Computed values

With PBEsol on HSE06 geometries, we obtain for a Ga dangling bond (backed by three N) with added F (charge 0; at the interface at the metal face (0001) of Al0.25Ga0.75N; nearest its centre are F at 1.6 Å, Ga at 1.6 Å and O at 1.8 Å) in a stack of Al0.25Ga0.75N capped with SiO2 on its polar surfaces (remark: atoms' shifts narrowly missed their lab check; one small model of the interface; the passivant doesn't stay bonded at the defect; the defect has rebonded away from its first site) a defect-induced Ga 2p BE shift in the initial-state approximation (one atom, 2.9 Å from the defect center) of -0.11 eV, a defect-induced N 1s BE shift in the initial-state approximation (one atom, 2.9 Å from the defect center) of -0.47 eV, a defect-induced N 1s BE shift in the initial-state approximation (one atom, 3.4 Å from the defect center) of 0.26 eV, a defect-induced O 1s BE shift in the initial-state approximation (one atom, 3.5 Å from the defect center) of -0.09 eV, a defect-induced Ga 2p BE shift in the initial-state approximation (one atom, 3.6 Å from the defect center) of -0.21 eV and a defect-induced N 1s BE shift in the initial-state approximation (one atom, 3.6 Å from the defect center) of -0.36 eV.